{"formula": "reaction Al(Me-amd)(CH3)* → Al(CH3)* + Me-amd* on Al-terminated RuAl(100)", "case": "Me-amd: N,N'-dimethylacetamidinate", "xc": "harmonic transition-state theory on RPBE//rev-vdW-DF2", "log10 k_fwd (s⁻¹) at 200 °C": 9.1, "log10 k_fwd (s⁻¹) at 300 °C": 10.0, "log10 k_fwd (s⁻¹) at 400 °C": 10.6, "log10 of the backward rate constant in site⁻¹ s⁻¹ at 300 °C and unit coverages": 9.6}
{"formula": "dissociation of adsorbed C2H4 into adsorbed CH2CH and H on CH3C-precovered Ir(111) (3.9 CH3C per nm²)", "case": "simulation cell of 1.03 nm² in the surface plane", "xc": "harmonic transition-state theory on optB88-vdW//rev-vdW-DF2", "remark": "the same calculation in rev-vdW-DF2 missed its lab check on clean surfaces' barriers", "log10 k_fwd (s⁻¹) at 200 °C": 7.6, "log10 k_fwd (s⁻¹) at 300 °C": 8.5, "log10 k_fwd (s⁻¹) at 400 °C": 9.1, "log10 of the backward rate constant in site⁻¹ s⁻¹ at 300 °C and unit coverages": 7.3}
{"formula": "CHCHCHCHCCHC(ads) → CCHCHCHCCHC(ads) + H(ads) on the Ru(10-11) surface", "xc": "harmonic transition-state theory on optB88-vdW//rev-vdW-DF2", "remark": "the same calculation in rev-vdW-DF2 missed its lab check on barriers", "log10 k_fwd (s⁻¹) at 200 °C": 11.0, "log10 k_fwd (s⁻¹) at 300 °C": 11.5, "log10 k_fwd (s⁻¹) at 400 °C": 11.8, "log10 of the backward rate constant in site⁻¹ s⁻¹ at 300 °C and unit coverages": 5.7}
{"formula": "reaction Mo((CH3)3CN)(N(CH3)2)* → Mo((CH3)3CN)* + N(CH3)2* on Si-terminated Mo5Si3(110)", "xc": "harmonic transition-state theory on rev-vdW-DF2", "remark": "this method missed its lab check on barriers; a ligand is bound by another atom than usual; the barrier may be too low, as DFT didn't follow the whole path", "log10 k_fwd (s⁻¹) at 200 °C": 3.8, "log10 k_fwd (s⁻¹) at 300 °C": 5.6, "log10 k_fwd (s⁻¹) at 400 °C": 6.9}
{"formula": "elementary step CH2CCH* → CHCCH* + H* on Si-terminated MoSi2(10-11) (hexagonal phase)", "xc": "harmonic transition-state theory on optB88-vdW//rev-vdW-DF2", "remark": "the same calculation in rev-vdW-DF2 missed its lab check on barriers", "log10 k_fwd (s⁻¹) at 200 °C": 5.4, "log10 k_fwd (s⁻¹) at 300 °C": 6.7, "log10 k_fwd (s⁻¹) at 400 °C": 7.7, "log10 of the backward rate constant in site⁻¹ s⁻¹ at 300 °C and unit coverages": 6.1}
{"formula": "the reaction MoBr4* → MoBr3* + Br* on Mo(110) precovered with 5.3 Br per nm²", "case": "1.12 nm² cell", "xc": "harmonic transition-state theory on r2SCAN+rVV10//rev-vdW-DF2", "remark": "the same calculation in rev-vdW-DF2 missed its lab check on clean surfaces' barriers; it may split as it lands; the barrier may be too high, as the path starts above the reactants' lowest state; no saddle, and the path may rise further", "log10 k_fwd (s⁻¹) at 200 °C": 5.2, "log10 k_fwd (s⁻¹) at 300 °C": 6.5, "log10 k_fwd (s⁻¹) at 400 °C": 7.4}
{"formula": "reaction Rh(Cp)* → Rh(cyclo[CCHCHCHCH])* + H* on Si-terminated MnP-type RhSi(011) (axes b < a < c)", "xc": "harmonic transition-state theory on r2SCAN+rVV10//rev-vdW-DF2", "remark": "the same calculation in rev-vdW-DF2 missed its lab check on barriers; the barrier may be too low, as DFT didn't follow the whole path", "log10 k_fwd (s⁻¹) at 200 °C": -5.6, "log10 k_fwd (s⁻¹) at 300 °C": -2.5, "log10 k_fwd (s⁻¹) at 400 °C": -0.3, "log10 of the backward rate constant in site⁻¹ s⁻¹ at 300 °C and unit coverages": 1.0}
{"formula": "reaction IrCl3* + Si* → IrCl2* + SiCl* on Si-terminated IrSi(011) (axes b < a < c)", "xc": "harmonic transition-state theory on r2SCAN+rVV10//rev-vdW-DF2", "remark": "the same calculation in rev-vdW-DF2 missed its lab check on barriers; a bond is so stretched that an adsorbate may be little more than its pieces; the surface itself rearranges; a lower path, on which other bonds change too, may exist; the path may not begin at the reactant's pose", "log10 of the forward rate coefficient in s⁻¹ per surface site at 200 °C, for unit coverages of the reactants": 8.0, "log10 of the forward rate coefficient in s⁻¹ per surface site at 300 °C, for unit coverages of the reactants": 8.8, "log10 of the forward rate coefficient in s⁻¹ per surface site at 400 °C, for unit coverages of the reactants": 9.4}
{"formula": "dissociation of SiH3N(C(CH3)(NCH(CH3)2))(CH(CH3)2)* into iPr-amd* and SiH3* on the Co(0001) surface", "case": "iPr-amd: N,N'-diisopropylacetamidinate", "xc": "harmonic transition-state theory on r2SCAN+rVV10//rev-vdW-DF2", "remark": "the same calculation in rev-vdW-DF2 missed its lab check on barriers; the path may rise further; it probably has a faster way to split; only an estimate, as no saddle converged; further bonds break past the saddle", "log10 k_fwd (s⁻¹) at 200 °C": 9.0, "log10 k_fwd (s⁻¹) at 300 °C": 9.4, "log10 k_fwd (s⁻¹) at 400 °C": 9.7, "log10 of the backward rate constant in site⁻¹ s⁻¹ at 300 °C and unit coverages": -10.1, "log10 of the reaction probability per incident gas molecule at 300 °C": -2.3}
{"formula": "the reaction Ti(C6H6)(NH3)* → Ti(NH3)* + C6H6* on N/Ti-terminated TiN(100)", "xc": "harmonic transition-state theory on rev-vdW-DF2", "remark": "this method missed its lab check on barriers", "log10 k_fwd (s⁻¹) at 200 °C": -3.3, "log10 k_fwd (s⁻¹) at 300 °C": -0.1, "log10 k_fwd (s⁻¹) at 400 °C": 2.2, "log10 of the backward rate constant in site⁻¹ s⁻¹ at 300 °C and unit coverages": 11.9}
{"formula": "CH3CH2CH3(ads) → CH3CH2CH2(ads) + H(ads) on ε-TaN(10-11) (N termination)", "xc": "harmonic transition-state theory on RPBE//rev-vdW-DF2", "log10 k_fwd (s⁻¹) at 200 °C": 8.7, "log10 k_fwd (s⁻¹) at 300 °C": 9.3, "log10 k_fwd (s⁻¹) at 400 °C": 9.8, "log10 of the backward rate constant in site⁻¹ s⁻¹ at 300 °C and unit coverages": 4.6, "log10 of the reaction probability per incident gas molecule at 300 °C": -6.8}
{"formula": "Si2H6(a) → SiH3SiH2(a) + H(a) on the Rh(111) surface with a preadsorbed chlorine density of 4.0 atoms/nm²", "case": "simulation cell of 1.01 nm² in the surface plane", "xc": "harmonic transition-state theory on RPBE//rev-vdW-DF2", "remark": "it may split as it lands; the saddle is mainly another motion than the bond's breaking; the reactant is unbound in this method, so this means little", "log10 k_fwd (s⁻¹) at 200 °C": 10.5, "log10 k_fwd (s⁻¹) at 300 °C": 10.7, "log10 k_fwd (s⁻¹) at 400 °C": 10.8}
{"formula": "reaction Ti(N(CH3)2)2Cl* + AlH3Cl* → TiH(N(CH3)2)2Cl* + AlH2Cl* on Al-terminated Al3Ti(110)", "xc": "harmonic transition-state theory on r2SCAN+rVV10//rev-vdW-DF2", "remark": "the same calculation in rev-vdW-DF2 missed its lab check on barriers", "log10 of the forward rate coefficient in s⁻¹ per surface site at 200 °C, for unit coverages of the reactants": 7.7, "log10 of the forward rate coefficient in s⁻¹ per surface site at 300 °C, for unit coverages of the reactants": 8.6, "log10 of the forward rate coefficient in s⁻¹ per surface site at 400 °C, for unit coverages of the reactants": 9.2, "log10 of the backward rate constant in site⁻¹ s⁻¹ at 300 °C and unit coverages": 6.7}
{"formula": "SiH2N(CH3)2* ⟶ SiHN(CH3)2* + H* at the Ni-terminated (100) facet of δ-phase Ni2Si (lattice constants b < a < c)", "xc": "harmonic transition-state theory on optB88-vdW//rev-vdW-DF2", "remark": "the same calculation in rev-vdW-DF2 missed its lab check on barriers", "log10 k_fwd (s⁻¹) at 200 °C": 10.9, "log10 k_fwd (s⁻¹) at 300 °C": 11.3, "log10 k_fwd (s⁻¹) at 400 °C": 11.7, "log10 of the backward rate constant in site⁻¹ s⁻¹ at 300 °C and unit coverages": 12.9}
{"formula": "the reaction Al(N(CH3)2)2Cl* → Al(N(CH3)2)Cl* + N(CH3)2* on Al-terminated Al3Ta(110)", "xc": "harmonic transition-state theory on r2SCAN+rVV10//rev-vdW-DF2", "remark": "the same calculation in rev-vdW-DF2 missed its lab check on barriers", "log10 k_fwd (s⁻¹) at 200 °C": 2.4, "log10 k_fwd (s⁻¹) at 300 °C": 4.3, "log10 k_fwd (s⁻¹) at 400 °C": 5.6, "log10 of the backward rate constant in site⁻¹ s⁻¹ at 300 °C and unit coverages": 7.1, "log10 of the reaction probability per incident gas molecule at 300 °C": 0.0}
{"formula": "SiBr2I(a) → SiBrI(a) + Br(a) on the Si-terminated (111) face of TiSi2, Strukturbericht C54", "xc": "harmonic transition-state theory on RPBE//rev-vdW-DF2", "log10 k_fwd (s⁻¹) at 200 °C": 11.3, "log10 k_fwd (s⁻¹) at 300 °C": 11.5, "log10 k_fwd (s⁻¹) at 400 °C": 11.7, "log10 of the backward rate constant in site⁻¹ s⁻¹ at 300 °C and unit coverages": 10.7}
{"formula": "decomposition of adsorbed SiBr3I to adsorbed SiBr2I and adsorbed Br on silicon-terminated TiSi(210) (indexed with b < c < a)", "xc": "harmonic transition-state theory on rev-vdW-DF2", "remark": "this method missed its lab check on barriers; it probably has a faster way to split; no saddle, as the path falls straight to the products", "log10 k_fwd (s⁻¹) at 200 °C": 13.0, "log10 k_fwd (s⁻¹) at 300 °C": 13.1, "log10 k_fwd (s⁻¹) at 400 °C": 13.1, "log10 of the backward rate constant in site⁻¹ s⁻¹ at 300 °C and unit coverages": -5.0, "log10 of the reaction probability per incident gas molecule at 300 °C": 0.0}
{"formula": "reaction SiCl2OC(CH3)(CHC(CH3)(O))* → SiClOC(CH3)(CHC(CH3)(O))* + Cl* on Ni/Si-terminated NiSi(010) (axes b < a < c)", "xc": "harmonic transition-state theory on rev-vdW-DF2", "remark": "this method missed its lab check on barriers", "log10 k_fwd (s⁻¹) at 200 °C": 12.9, "log10 k_fwd (s⁻¹) at 300 °C": 12.8, "log10 k_fwd (s⁻¹) at 400 °C": 12.7, "log10 of the backward rate constant in site⁻¹ s⁻¹ at 300 °C and unit coverages": 6.1}
{"formula": "AlH(CH3)2Br(ads) → AlH(CH3)2(ads) + Br(ads) on Al3Sc(111) with mixed Al/Sc termination", "xc": "harmonic transition-state theory on r2SCAN+rVV10//rev-vdW-DF2", "remark": "the same calculation in rev-vdW-DF2 missed its lab check on barriers; no saddle, as the path falls straight to the products", "log10 k_fwd (s⁻¹) at 200 °C": 12.2, "log10 k_fwd (s⁻¹) at 300 °C": 12.1, "log10 k_fwd (s⁻¹) at 400 °C": 12.0, "log10 of the backward rate constant in site⁻¹ s⁻¹ at 300 °C and unit coverages": 9.7}
{"formula": "SiI2CH2CHCH2* → CH2CHCH2* + SiI2* on Co/Si-terminated CoSi(100)", "xc": "harmonic transition-state theory on rev-vdW-DF2", "remark": "this method missed its lab check on barriers; a pose with a barely broken bond is lower; close to its periodic image, so may depend on the cell's size", "log10 k_fwd (s⁻¹) at 200 °C": 5.2, "log10 k_fwd (s⁻¹) at 300 °C": 6.5, "log10 k_fwd (s⁻¹) at 400 °C": 7.5}
{"formula": "Al(CH3)2* → Al(CH3)* + CH3* on Al/Ni-terminated NiAl(110)", "xc": "harmonic transition-state theory on RPBE//rev-vdW-DF2", "log10 k_fwd (s⁻¹) at 200 °C": 5.7, "log10 k_fwd (s⁻¹) at 300 °C": 6.7, "log10 k_fwd (s⁻¹) at 400 °C": 7.4, "log10 of the backward rate constant in site⁻¹ s⁻¹ at 300 °C and unit coverages": 11.0}
{"formula": "reaction Al(Me-amd)I2* → Al(Me-amd)I* + I* on Al-terminated θ-CuAl2(001)", "case": "Me-amd: N,N'-dimethylacetamidinate", "xc": "harmonic transition-state theory on RPBE//rev-vdW-DF2", "log10 k_fwd (s⁻¹) at 200 °C": 12.1, "log10 k_fwd (s⁻¹) at 300 °C": 12.1, "log10 k_fwd (s⁻¹) at 400 °C": 12.2, "log10 of the backward rate constant in site⁻¹ s⁻¹ at 300 °C and unit coverages": 8.4, "log10 of the reaction probability per incident gas molecule at 300 °C": -9.6}
{"formula": "reaction Mo(C6H6)* → Mo(cyclo[CCHCHCHCHCH])* + H* on Mo/N-terminated β-Mo2N(001)", "xc": "harmonic transition-state theory on RPBE//rev-vdW-DF2", "log10 k_fwd (s⁻¹) at 200 °C": 3.1, "log10 k_fwd (s⁻¹) at 300 °C": 4.6, "log10 k_fwd (s⁻¹) at 400 °C": 5.8, "log10 of the backward rate constant in site⁻¹ s⁻¹ at 300 °C and unit coverages": 7.1}
{"formula": "decomposition of adsorbed CHC(C)C to adsorbed CCC and adsorbed CH on the Ni(111) surface", "xc": "harmonic transition-state theory on optB88-vdW//rev-vdW-DF2", "remark": "the same calculation in rev-vdW-DF2 missed its lab check on barriers", "log10 k_fwd (s⁻¹) at 200 °C": 7.6, "log10 k_fwd (s⁻¹) at 300 °C": 8.7, "log10 k_fwd (s⁻¹) at 400 °C": 9.4, "log10 of the backward rate constant in site⁻¹ s⁻¹ at 300 °C and unit coverages": 3.6}